First-principles data

## interstitial H near the interface of SiO2 on the polar faces of Al0.25Ga0.75N, 4.8 Å into the Al0.25Ga0.75N from interface 2, the N face, (000-1), of Al0.25Ga0.75N against SiO2, bonded to 1 N at charge +1, bonded to 3 Al at charge -1
r²SCAN results
remark: one site in one model; one charge is only metastable; the same calculation in HSE06 missed its lab check
trap energy ET − EV for the +1/0 transition, with respect to the Al0.25Ga0.75N valence band: 3.09 eV